Computed values

With DFT (LDA), we obtain for the neutral Mo vacancy (VMo) (site 2 of 7) in W$_3$Mo$_{13}$ [Amm2, orthorhombic] (32-atom cell, Mo-rich) (remark: doubtful: it includes the strain energy of another functional's geometry) an energy of formation of 3.4 eV.